Q: What does r2SCAN meta-GGA give for Pb2SrHfO6 (Fm-3m)?
A: The average DOS within approximately ±0.2 eV of the Fermi level is 1.272 states/eV per atom.

Q: What does DFT (PBE) give for Ca<sub>2</sub>Ni<sub>3</sub>O<sub>5</sub> (#71) (remark: doubtful)?
A: The average DOS within approximately ±0.2 eV of the Fermi level is 0.390 states/eV per atom.